bare molybdenum(110), reaction MoO2Cl2 → MoO2Cl* + Cl* at a full inhibitor layer of ethanol (bound by EtOH → C2H5O* + ½ H2; 5.9 per nm²), less one molecule per cell,, 1.54 nm² cell by optB88-vdW//r2SCAN+rVV10 (remark: not checked against measurements; an unconfirmed saddle; the reference layer relaxed to a lower form) -> E_TS relative to the separated reactants -3.85 eV, surface reaction barrier starting from the adsorbed state 0.01 eV
amorphous Si₃N₄, surface groups: 4.3 NH₂/nm² + 4.3 NH/nm², reaction N-H* + Ti(NMe2)4 → N-Ti(NMe2)3* + HNMe2 (Ti(NMe2)4 = tetrakis(dimethylamido)titanium) at a full inhibitor layer of acetic acid (bound by AcOH + NH2* → C2H3O2* + NH3; 4.3 per nm²), less one molecule per cell,, 1.16 nm² cell by optB88-vdW//r2SCAN+rVV10 (remark: not checked against measurements; from a constrained structure, not a true saddle; its edge-sharing tetrahedra may be unusually reactive; one patch of a glass that a learned potential made; the slab has a lower form) -> E_TS relative to the separated reactants -0.14 eV, surface reaction barrier starting from the adsorbed state 0.94 eV, transition-state destabilization by the inhibitor (positive if raised), inhibited minus uninhibited surface at their respective best sites 0.45 eV
organosilicate glass (SiCOH) with one methyl group to each Si (modelled as Si22C22O33H66), reaction Si-O + H2 → Si-H + H-O of one molecule with one Si-O bond, at one 1.64 Å bond picked as typical, with the attacked Si bonded to 2 O and 2 C, and the leaving O to 2 Si at an angle of 149° to the bond by rev-vdW-DF2 on r2SCAN+rVV10 geometries (remark: barely checked against measurements; the glass is a bond-switching model; probably about 0.2 eV too low, to judge by coupled cluster on molecules) -> TS energy (relative to the isolated molecule and bare glass) 2.63 eV, activation barrier ΔE‡ referenced to the molecule's most stable precursor state at the bond 2.58 eV
amorphous SiO2 with 4.1 OH per nm², reaction Ru(chd)(CO)3 → Ru(chd)(CO)2* + CO (Ru(chd)(CO)3 = tricarbonyl(1,3-cyclohexadiene)ruthenium) at a full inhibitor layer of trimethoxy(propyl)silane (bound by Si(nPr)(OMe)3 + H* → SiC5H13O2* + CH4O; 2.8 per nm²), 1.45 nm² cell by optB88-vdW//r2SCAN+rVV10 (remark: not checked against measurements; from a constrained structure, not a true saddle; one patch of a glass that a learned potential made; the slab has a lower form) -> E_TS relative to the separated reactants 3.43 eV, surface reaction barrier starting from the adsorbed state 4.21 eV, transition-state destabilization by the inhibitor (positive if raised), inhibited minus uninhibited surface at their respective best sites 2.85 eV
bare W(110), reaction [C5H14NSi]* + HfCp(OMe)3 → OMe* + [C5H14NSi]Hf(C5H5)(OMe)2* (HfCp(OMe)3 = (cyclopentadienyl)trimethoxohafnium) at a full inhibitor layer of (dimethylamino)trimethylsilane (bound by SiMe3(NMe2) → SiC5H14N* + ½ H2; 2.0 per nm²), 1.48 nm² cell by optB88-vdW//r2SCAN+rVV10 (remark: not checked against measurements) -> E_TS relative to the separated reactants 1.64 eV, surface reaction barrier starting from the adsorbed state 2.55 eV, adsorbed-product state energy with respect to the isolated reactants 0.48 eV
bare cobalt(0001), reaction Ru(tmm)(CO)3 → Ru(tmm)(CO)2* + CO* (Ru(tmm)(CO)3 = tricarbonyl(trimethylenemethane)ruthenium) at a full inhibitor layer of butanethiol (bound by BuSH → C4H9S* + ½ H2; 6.1 per nm²), 1.47 nm² cell by optB88-vdW//r2SCAN+rVV10 (remark: not checked against measurements; other bonds change too; the inhibitors move aside, over an unknown barrier; the top may be a constrained point on the way into the layer) -> E_TS relative to the separated reactants 6.82 eV, transition-state destabilization by the inhibitor (positive if raised), inhibited minus uninhibited surface at their respective best sites 9.04 eV
non-crystalline Al₂O₃ with 7.2 surface OH groups per square nanometer, reaction O-H* + MoO2Cl2 → O-MoO2Cl* + HCl at a full inhibitor layer of CF3C2H4SH (bound by CF3C2H4SH + OH* → C3H4SF3* + H2O; 2.7 per nm²), less one molecule per cell,, 1.11 nm² cell by optB88-vdW//r2SCAN+rVV10 (remark: not checked against measurements; from a constrained structure, not a true saddle; one patch of a glass that a learned potential made; the slab has a lower form) -> E_TS relative to the separated reactants -0.15 eV, surface reaction barrier starting from the adsorbed state 1.25 eV
bare TiN(100), reaction C3H9Si* + H2 → C3H10Si + H* at a full inhibitor layer of chlorotrimethylsilane (bound by SiMe3Cl → SiC3H9* + Cl*; 2.2 per nm²), 1.78 nm² cell by r2SCAN+rVV10 (remark: this method missed its lab check on layers' densities and losses) -> E_TS relative to the separated reactants 0.70 eV, highest barrier measured from an on-path minimum 0.56 eV, adsorbed-product state energy with respect to the isolated reactants -0.24 eV, ΔE_r for non-interacting reactants going to non-interacting products 0.66 eV, ΔE_des (gaseous product) 0.90 eV
bare Ru(0001), reaction Ru(EtCp)2 → C14H17Ru* + H* (by C-H scission; Ru(EtCp)2 = bis(ethylcyclopentadienyl)ruthenium) at a full inhibitor layer of methoxytrimethylsilane (bound by SiMe3(OMe) → SiC4H11O* + ½ H2; 2.5 per nm²), less one molecule per cell,, 1.57 nm² cell by r2SCAN+rVV10 (remark: not checked against measurements; a higher saddle may lie on the way) -> E_TS relative to the separated reactants -0.21 eV, surface reaction barrier starting from the adsorbed state 0.90 eV, transition-state destabilization by the inhibitor (positive if raised), inhibited minus uninhibited surface at their respective best sites 2.08 eV
amorphous Ta2O5 with 4.7 OH per nm², reaction O-H* + MoO2Cl2 → O-MoO2Cl* + HCl at a full inhibitor layer of bis(dimethylamino)dimethylsilane (bound by SiMe2(NMe2)2 + H* → SiC4H12N* + C2H7N; 3.1 per nm²), 1.27 nm² cell by rev-vdW-DF2//r2SCAN+rVV10 (remark: not checked against measurements; an unconfirmed saddle; one patch of a glass that a learned potential made; the slab has a lower form) -> E_TS relative to the separated reactants 0.80 eV, surface reaction barrier starting from the adsorbed state 1.52 eV, transition-state destabilization by the inhibitor (positive if raised), inhibited minus uninhibited surface at their respective best sites 1.94 eV
Cu₂O(100) with 5.6 bridging OH per 100 Å² (model for the native oxide on copper), reaction O-H* + Ru(tmm)(CO)3 → O-Ru(CO)3(tmm·H)* (Ru(tmm)(CO)3 = tricarbonyl(trimethylenemethane)ruthenium) at a full inhibitor layer of (dimethylamino)trimethylsilane (bound by SiMe3(NMe2) + H* → SiC3H9* + C2H7N; 2.8 per nm²), 1.43 nm² cell by HSE06-D3(BJ)//r2SCAN+rVV10 (remark: not checked against measurements; from a constrained structure, not a true saddle) -> E_TS relative to the separated reactants 3.82 eV, surface reaction barrier starting from the adsorbed state 4.20 eV, transition-state destabilization by the inhibitor (positive if raised), inhibited minus uninhibited surface at their respective best sites 3.51 eV
otherwise H-covered (0001) surface of 4H-SiC, reaction SiCl3CH3(g) → SiCl2CH3* + Cl* (dissociative adsorption) at two neighbouring top atoms (bare Si and bare Si), 0.98 nm² cell by RPBE//r2SCAN+rVV10 (remark: r2SCAN+rVV10 missed its lab check on barriers; a spin crossing wasn't calculated; its electronic state is in doubt) -> E_TS relative to separated reactants 0.69 eV
bare Cu(111), reaction RuO4 → RuO3* + O* at a full inhibitor layer of butylphosphonic acid (bound by BuPO3H2 → PC4H10O3* + ½ H2; 5.4 per nm²), less one molecule per cell,, 1.48 nm² cell by r2SCAN+rVV10 (remark: not checked against measurements; from a constrained structure, not a true saddle; the inhibitors move aside, over an unknown barrier; the reference layer relaxed to a lower form; the top may be a constrained point on the way into the layer) -> E_TS relative to the separated reactants -0.42 eV, transition-state destabilization by the inhibitor (positive if raised), inhibited minus uninhibited surface at their respective best sites 2.39 eV
non-crystalline HfO₂ with 6.7 surface OH groups per square nanometer, reaction O-H* + HfCp2Me2 → O-Hf(C5H5)Me2* + CpH (HfCp2Me2 = bis(cyclopentadienyl)dimethylhafnium) at a full inhibitor layer of aniline (bound by aniline + OH* → C6H6N* + H2O; 4.2 per nm²), 1.19 nm² cell by r2SCAN+rVV10 (remark: not checked against measurements; from a constrained structure, not a true saddle; one patch of a glass that a learned potential made) -> E_TS relative to the separated reactants 5.37 eV, surface reaction barrier starting from the adsorbed state 6.04 eV, transition-state destabilization by the inhibitor (positive if raised), inhibited minus uninhibited surface at their respective best sites 5.40 eV
amorphous hydrogenated silicon carbonitride (a-SiCN:H) containing 39 at.% hydrogen (Si₃₆N₂₂C₂₈H₅₄ model), reaction Si-N + H2O → Si-OH + H-N of one molecule with one Si-N bond, at one 1.72 Å bond picked as typical, with the attacked Si bonded to 3 N and 1 C, and the leaving N to 1 H and 2 Si at angles of 118° and 128° to the bond by PBE0-D3(BJ) on r2SCAN+rVV10 geometries (remark: barely checked against measurements; the glass is a bond-switching model; other bonds change too; probably about 0.2 eV too low, to judge by coupled cluster on molecules; leaves out any barrier to the bond's final parting) -> TS energy (relative to the isolated molecule and bare glass) 1.70 eV, activation barrier ΔE‡ referenced to the molecule's most stable precursor state at the bond 1.94 eV
OSG network (SiCOH) of composition Si₂₇C₁₈O₄₅H₅₄ with 1.5 silicon atoms per CH3 group, reaction Si-CH3 + NH3 → Si-NH2 + CH4 of one molecule with one Si-CH3 bond, lowest found in a search over such bonds by rev-vdW-DF2 on r2SCAN+rVV10 geometries (remark: barely checked against measurements; the glass is a bond-switching model; probably about 0.2 eV too low, to judge by coupled cluster on molecules) -> TS energy (relative to the isolated molecule and bare glass) 1.70 eV
phosphosilicate glass with one P to eight Si (modelled as Si32P4O74), reaction P-O + NH3 → P-NH2 + H-O of one molecule with one P-O bond, at one 1.58 Å bond picked for a low transition state, with the attacked P bonded to 4 O, and the leaving O to 2 P at an angle of 132° to the bond by rev-vdW-DF2 on r2SCAN+rVV10 geometries (remark: barely checked against measurements; the glass is a bond-switching model; probably about 0.2 eV too low, to judge by coupled cluster on molecules) -> TS energy (relative to the isolated molecule and bare glass) 1.15 eV
clean Si(001)-2×1, reaction H2O(g) → OH* + H* (dissociative adsorption) at the two atoms of one dimer (bare Ge and bare Ge), 2.36 nm² cell by RPBE//r2SCAN+rVV10 (remark: r2SCAN+rVV10 missed its lab check on barriers) -> E_TS relative to separated reactants 0.68 eV, activation energy of the reverse reaction 1.36 eV